SnCdAg2Te2SSe in P1, no. 1 was studied in DFT-LDA (remark: doubtful: it includes the strain energy of another functional's geometry), where its ΔH_mix relative to Ag2CdSnS3Se (Cm) and Ag2CdSnTe3Se (Cm) equals 5.935 meV/atom.